DFT results

formula & symmetry & case & method & remark & result \\
\hline
MgHf2N & Cmcm & - & DFT-r2SCAN & - & elongation of the equilibrium shape 1.19; flatness of the equilibrium shape 1.411; share of the equilibrium shape on its main form of face 30 %; mean surface energy of the equilibrium shape 1.41 J/m²; formation energy of a 5 nm particle -0.708 eV per atom; sphericity of the equilibrium shape 0.88 \\
Ba$_6$Sm$_2$CoAl$_3$O$_{15}$ & Cc, no. 9 & - & DFT-r2SCAN & 4f moments left out & magnetic moment 0.00 μB/atom \\
CuAu-ordered InGaSb2 & P-4m2 & As on Sb's site & the study of a defect (r²SCAN+rVV10, against HSE06's band edges) & - & defect's formation energy in mid-gap, under the growth that favours it 0.22 eV \\
orthorhombic Sm$_2$Se$_2$S & Cmcm & - & r²SCAN+rVV10 & - & bulk modulus 75 GPa \\
orthorhombic AgYBaSe$_3$ & Cmcm & neutral Se-site vacancy & DFT-HSE06 & - & change of the net moment by a vacancy 0.00 μB \\
trigonal Pt$_6$BaB$_4$ & P-3m1 & - & DFT-r2SCAN & - & bulk modulus 178 GPa \\
triclinic OsSn$_{11}$Ba$_4$O$_{16}$ & P1 & - & HSEsol & the magnetic order is undecided & largest atomic moment 0.95 μB; magnetisation 0.04 T \\
triclinic MnBa$_{15}$P$_{48}$ & P1 & - & r²SCAN+rVV10 & - & computed band gap 1.28 eV \\